Calculated properties

| Compound | Space group | Theory | Result |
|---|---|---|---|
| Bi3SCl7 | P3m1, trigonal | r²SCAN + spin-orbit coupling | valence-band spin splitting 8 meV; conduction-band spin splitting 13 meV; SOC-induced spin-splitting parameter α (conduction band) 0.33 eV Å |
| Rb2TlInSe4 | I-4, tetragonal | r²SCAN + spin-orbit coupling | valence-band spin splitting 5 meV; coefficient α of the SOC-induced valence-band spin splitting 0.14 eV Å; conduction-band spin splitting 0.00 meV |
| C16H17N5O2 | Cc, monoclinic | r²SCAN + spin-orbit coupling | valence-band spin splitting 0.00 meV; conduction-band spin splitting 0.00 meV |
| silver gallium oxide (AgGaO2) | R3m, rhombohedral | r²SCAN + spin-orbit coupling | valence-band spin splitting 44 meV; coefficient α of the SOC-induced valence-band spin splitting 0.23 eV Å; conduction-band spin splitting 0.00 meV; SOC-induced spin-splitting parameter α (conduction band) 0.09 eV Å |
| SrPdCl6 | R-3m, rhombohedral | r²SCAN + spin-orbit coupling | valence-band spin splitting 0.00 meV; coefficient α of the SOC-induced valence-band spin splitting 0.00 eV Å; conduction-band spin splitting 0.00 meV; SOC-induced spin-splitting parameter α (conduction band) 0.00 eV Å |
| TlPbPSe4 | Pna2_1, orthorhombic | r²SCAN + spin-orbit coupling | valence-band spin splitting 54 meV; conduction-band spin splitting 1 meV; SOC-induced spin-splitting parameter α (conduction band) 0.10 eV Å |
| C24H26N4O4 | P-1 | r²SCAN + spin-orbit coupling | valence-band spin splitting 0.00 meV; coefficient α of the SOC-induced valence-band spin splitting 0.00 eV Å; conduction-band spin splitting 0.00 meV; SOC-induced spin-splitting parameter α (conduction band) 0.00 eV Å |
| Sr2PbSnO6 | P2_1/c, monoclinic | r²SCAN + spin-orbit coupling | valence-band spin splitting 0.00 meV; coefficient α of the SOC-induced valence-band spin splitting 0.00 eV Å; conduction-band spin splitting 0.00 meV; SOC-induced spin-splitting parameter α (conduction band) 0.00 eV Å |
| scheelite RaMoO4 | - | r²SCAN + spin-orbit coupling | valence-band spin splitting 0.00 meV; coefficient α of the SOC-induced valence-band spin splitting 0.00 eV Å; conduction-band spin splitting 0.00 meV; SOC-induced spin-splitting parameter α (conduction band) 0.00 eV Å |
| Cd6SnO8 | Fm-3m, cubic | r²SCAN + spin-orbit coupling | valence-band spin splitting 0.00 meV; coefficient α of the SOC-induced valence-band spin splitting 0.00 eV Å; conduction-band spin splitting 0.00 meV; SOC-induced spin-splitting parameter α (conduction band) 0.00 eV Å |
| CaSeO4·2H2O | C2/c, monoclinic | r²SCAN + spin-orbit coupling | valence-band spin splitting 0.00 meV; coefficient α of the SOC-induced valence-band spin splitting 0.00 eV Å; conduction-band spin splitting 0.00 meV; SOC-induced spin-splitting parameter α (conduction band) 0.00 eV Å |
| C19H12N2O2S | P-1, triclinic | r²SCAN + spin-orbit coupling | valence-band spin splitting 0.00 meV; coefficient α of the SOC-induced valence-band spin splitting 0.00 eV Å; conduction-band spin splitting 0.00 meV; SOC-induced spin-splitting parameter α (conduction band) 0.00 eV Å |
| Na2Mg(CO3)2 | R-3 | r²SCAN + spin-orbit coupling | valence-band spin splitting 0.00 meV; coefficient α of the SOC-induced valence-band spin splitting 0.00 eV Å; conduction-band spin splitting 0.00 meV; SOC-induced spin-splitting parameter α (conduction band) 0.00 eV Å |
| BaSb2S4 | Cc, monoclinic | r²SCAN + spin-orbit coupling | valence-band spin splitting 0.00 meV; coefficient α of the SOC-induced valence-band spin splitting 0.06 eV Å; conduction-band spin splitting 61 meV |
| Na2S2O6·2H2O | Pnma, orthorhombic | r²SCAN + spin-orbit coupling | valence-band spin splitting 0.00 meV; coefficient α of the SOC-induced valence-band spin splitting 0.00 eV Å; conduction-band spin splitting 0.00 meV; SOC-induced spin-splitting parameter α (conduction band) 0.00 eV Å |
| SrAlB3O7 | Cmme, orthorhombic | r²SCAN + spin-orbit coupling | valence-band spin splitting 0.00 meV; coefficient α of the SOC-induced valence-band spin splitting 0.00 eV Å; conduction-band spin splitting 0.00 meV; SOC-induced spin-splitting parameter α (conduction band) 0.00 eV Å |